Simulation summary

amorphous multicomponent oxide with In, Ga and Zn cations in a mole ratio of 1:2:1, Ga atom (bonded to 5 O at 1.88 to 2.01 Å), defect-free, quenched sample 5; LAK on r2SCAN geometries (remark: such values missed their lab check; a learned potential made the glass); ⁷¹Ga quadrupolar coupling constant C_Q 20.1 MHz